First-principles data

ZnCdMg₂Se₄ (I4̄2m) | QSGW | calculated Eg 3.86 eV
Ga₂BaAs₂ (P2/m) | DFT-HSE06 | calculated Eg 0.51 eV